We ran binary-encounter-Bethe (BEB) theory on Hartree-Fock orbitals with an ωB97M-V threshold on gaseous BH2(NH2) (name: aminoborane) (remark: not checked against measurements) and found that its electron-impact ionization rate coefficient (Maxwellian electrons, kT = 2 eV) is 7.4e-17 m³/s, its electron-impact ionization rate coefficient (Maxwellian electrons, kT = 3 eV) is 7.5e-16 m³/s, its electron-impact ionization rate coefficient (Maxwellian electrons, kT = 5 eV) is 5.7e-15 m³/s and its electron-impact ionization rate coefficient (Maxwellian electrons, kT = 10 eV) is 3.3e-14 m³/s.
When gaseous Ru(dmbd)(CO)3 (name: tricarbonyl(2,3-dimethylbutadiene)ruthenium) is calculated with binary-encounter-Bethe (BEB) theory on Hartree-Fock orbitals with an ωB97M-V threshold (remark: not checked against measurements; Hartree-Fock's electronic state may differ from DFT's), the electron-impact ionization rate coefficient (Maxwellian electrons, kT = 2 eV) is 7e-16 m³/s, the electron-impact ionization rate coefficient (Maxwellian electrons, kT = 3 eV) is 4.9e-15 m³/s, the electron-impact ionization rate coefficient (Maxwellian electrons, kT = 5 eV) is 3e-14 m³/s and the electron-impact ionization rate coefficient (Maxwellian electrons, kT = 10 eV) is 1.6e-13 m³/s.
When gaseous TiF3Cl (name: chlorotrifluorotitanium) is calculated with binary-encounter-Bethe (BEB) theory on Hartree-Fock orbitals with an ωB97M-V threshold (remark: not checked against measurements; Hartree-Fock's electronic state may differ from DFT's), the electron-impact ionization rate coefficient (Maxwellian electrons, kT = 2 eV) is 5.2e-17 m³/s, the electron-impact ionization rate coefficient (Maxwellian electrons, kT = 3 eV) is 6.4e-16 m³/s, the electron-impact ionization rate coefficient (Maxwellian electrons, kT = 5 eV) is 5.8e-15 m³/s and the electron-impact ionization rate coefficient (Maxwellian electrons, kT = 10 eV) is 4e-14 m³/s.
When gaseous WFCl3 (name: trichlorofluorotungsten) is calculated with binary-encounter-Bethe (BEB) theory on Hartree-Fock orbitals with an ωB97M-V threshold (remark: not checked against measurements; Hartree-Fock's electronic state may differ from DFT's), the electron-impact ionization rate coefficient (Maxwellian electrons, kT = 2 eV) is 3.2e-16 m³/s, the electron-impact ionization rate coefficient (Maxwellian electrons, kT = 3 eV) is 2.4e-15 m³/s, the electron-impact ionization rate coefficient (Maxwellian electrons, kT = 5 eV) is 1.6e-14 m³/s and the electron-impact ionization rate coefficient (Maxwellian electrons, kT = 10 eV) is 9e-14 m³/s.
We ran binary-encounter-Bethe (BEB) theory on Hartree-Fock orbitals with an ωB97M-V threshold on gaseous ZrCpF (name: (cyclopentadienyl)fluorozirconium) (remark: not checked against measurements; Hartree-Fock's electronic state may differ from DFT's) and found that its electron-impact ionization rate coefficient (Maxwellian electrons, kT = 2 eV) is 1.7e-15 m³/s, its electron-impact ionization rate coefficient (Maxwellian electrons, kT = 3 eV) is 7.8e-15 m³/s, its electron-impact ionization rate coefficient (Maxwellian electrons, kT = 5 eV) is 3.3e-14 m³/s and its electron-impact ionization rate coefficient (Maxwellian electrons, kT = 10 eV) is 1.3e-13 m³/s.
When gaseous SiHCl2Br (name: bromodichlorosilane) is calculated with binary-encounter-Bethe (BEB) theory on Hartree-Fock orbitals with an ωB97M-V threshold (remark: not checked against measurements), the electron-impact ionization rate coefficient (Maxwellian electrons, kT = 2 eV) is 1.9e-16 m³/s, the electron-impact ionization rate coefficient (Maxwellian electrons, kT = 3 eV) is 2e-15 m³/s, the electron-impact ionization rate coefficient (Maxwellian electrons, kT = 5 eV) is 1.5e-14 m³/s and the electron-impact ionization rate coefficient (Maxwellian electrons, kT = 10 eV) is 8.7e-14 m³/s.
When gaseous F2 (name: fluorine) is calculated with binary-encounter-Bethe (BEB) theory on Hartree-Fock orbitals with an ωB97M-V threshold (remark: not checked against measurements), the electron-impact ionization rate coefficient (Maxwellian electrons, kT = 2 eV) is 3.2e-18 m³/s, the electron-impact ionization rate coefficient (Maxwellian electrons, kT = 3 eV) is 6.4e-17 m³/s, the electron-impact ionization rate coefficient (Maxwellian electrons, kT = 5 eV) is 8.6e-16 m³/s and the electron-impact ionization rate coefficient (Maxwellian electrons, kT = 10 eV) is 8e-15 m³/s.
When gaseous SnCl2(OtBu) (name: (tert-butoxo)dichlorotin) is calculated with binary-encounter-Bethe (BEB) theory on Hartree-Fock orbitals with an ωB97M-V threshold (remark: not checked against measurements), the electron-impact ionization rate coefficient (Maxwellian electrons, kT = 2 eV) is 3.3e-16 m³/s, the electron-impact ionization rate coefficient (Maxwellian electrons, kT = 3 eV) is 3.1e-15 m³/s, the electron-impact ionization rate coefficient (Maxwellian electrons, kT = 5 eV) is 2.3e-14 m³/s and the electron-impact ionization rate coefficient (Maxwellian electrons, kT = 10 eV) is 1.3e-13 m³/s.
We ran binary-encounter-Bethe (BEB) theory on Hartree-Fock orbitals with an ωB97M-V threshold on gaseous LaEtCl2 (name: dichloro(ethyl)lanthanum) (remark: not checked against measurements; Hartree-Fock's electronic state may differ from DFT's) and found that its electron-impact ionization rate coefficient (Maxwellian electrons, kT = 2 eV) is 5.6e-16 m³/s, its electron-impact ionization rate coefficient (Maxwellian electrons, kT = 3 eV) is 4.2e-15 m³/s, its electron-impact ionization rate coefficient (Maxwellian electrons, kT = 5 eV) is 2.6e-14 m³/s and its electron-impact ionization rate coefficient (Maxwellian electrons, kT = 10 eV) is 1.3e-13 m³/s.
When gaseous InH2(NH3) (name: amminedihydridoindium) is calculated with binary-encounter-Bethe (BEB) theory on Hartree-Fock orbitals with an ωB97M-V threshold (remark: not checked against measurements), the electron-impact ionization rate coefficient (Maxwellian electrons, kT = 2 eV) is 1.2e-15 m³/s, the electron-impact ionization rate coefficient (Maxwellian electrons, kT = 3 eV) is 5.2e-15 m³/s, the electron-impact ionization rate coefficient (Maxwellian electrons, kT = 5 eV) is 2.1e-14 m³/s and the electron-impact ionization rate coefficient (Maxwellian electrons, kT = 10 eV) is 7.7e-14 m³/s.
When gaseous HfCl3(OiPr) (name: trichloro(isopropoxo)hafnium) is calculated with binary-encounter-Bethe (BEB) theory on Hartree-Fock orbitals with an ωB97M-V threshold (remark: not checked against measurements; Hartree-Fock's electronic state may differ from DFT's), the electron-impact ionization rate coefficient (Maxwellian electrons, kT = 2 eV) is 3.1e-16 m³/s, the electron-impact ionization rate coefficient (Maxwellian electrons, kT = 3 eV) is 3.2e-15 m³/s, the electron-impact ionization rate coefficient (Maxwellian electrons, kT = 5 eV) is 2.5e-14 m³/s and the electron-impact ionization rate coefficient (Maxwellian electrons, kT = 10 eV) is 1.4e-13 m³/s.
When gaseous Rh(MeCp)2 (name: bis(methylcyclopentadienyl)rhodium) is calculated with binary-encounter-Bethe (BEB) theory on Hartree-Fock orbitals with an ωB97M-V threshold (remark: not checked against measurements; Hartree-Fock's electronic state may differ from DFT's), the electron-impact ionization rate coefficient (Maxwellian electrons, kT = 2 eV) is 2.7e-15 m³/s, the electron-impact ionization rate coefficient (Maxwellian electrons, kT = 3 eV) is 1.2e-14 m³/s, the electron-impact ionization rate coefficient (Maxwellian electrons, kT = 5 eV) is 5.6e-14 m³/s and the electron-impact ionization rate coefficient (Maxwellian electrons, kT = 10 eV) is 2.4e-13 m³/s.
We ran binary-encounter-Bethe (BEB) theory on Hartree-Fock orbitals with an ωB97M-V threshold on gaseous GaMe(iPr) (name: isopropyl(methyl)gallium) (remark: not checked against measurements) and found that its electron-impact ionization rate coefficient (Maxwellian electrons, kT = 2 eV) is 8.6e-16 m³/s, its electron-impact ionization rate coefficient (Maxwellian electrons, kT = 3 eV) is 4.6e-15 m³/s, its electron-impact ionization rate coefficient (Maxwellian electrons, kT = 5 eV) is 2.3e-14 m³/s and its electron-impact ionization rate coefficient (Maxwellian electrons, kT = 10 eV) is 1.1e-13 m³/s.
When gaseous GaH(NMe2) (name: (dimethylamido)hydridogallium) is calculated with binary-encounter-Bethe (BEB) theory on Hartree-Fock orbitals with an ωB97M-V threshold (remark: not checked against measurements), the electron-impact ionization rate coefficient (Maxwellian electrons, kT = 2 eV) is 5.5e-16 m³/s, the electron-impact ionization rate coefficient (Maxwellian electrons, kT = 3 eV) is 3.3e-15 m³/s, the electron-impact ionization rate coefficient (Maxwellian electrons, kT = 5 eV) is 1.8e-14 m³/s and the electron-impact ionization rate coefficient (Maxwellian electrons, kT = 10 eV) is 8.3e-14 m³/s.
When gaseous SiCpF3 (name: (cyclopentadienyl)trifluorosilane) is calculated with binary-encounter-Bethe (BEB) theory on Hartree-Fock orbitals with an ωB97M-V threshold (remark: not checked against measurements), the electron-impact ionization rate coefficient (Maxwellian electrons, kT = 2 eV) is 3.2e-16 m³/s, the electron-impact ionization rate coefficient (Maxwellian electrons, kT = 3 eV) is 2.3e-15 m³/s, the electron-impact ionization rate coefficient (Maxwellian electrons, kT = 5 eV) is 1.5e-14 m³/s and the electron-impact ionization rate coefficient (Maxwellian electrons, kT = 10 eV) is 8.4e-14 m³/s.
When gaseous c-C4F7 (name: heptafluorocyclobutyl radical) is calculated with binary-encounter-Bethe (BEB) theory on Hartree-Fock orbitals with an ωB97M-V threshold (remark: not checked against measurements), the electron-impact ionization rate coefficient (Maxwellian electrons, kT = 2 eV) is 3.6e-17 m³/s, the electron-impact ionization rate coefficient (Maxwellian electrons, kT = 3 eV) is 4.2e-16 m³/s, the electron-impact ionization rate coefficient (Maxwellian electrons, kT = 5 eV) is 4.4e-15 m³/s and the electron-impact ionization rate coefficient (Maxwellian electrons, kT = 10 eV) is 3.9e-14 m³/s.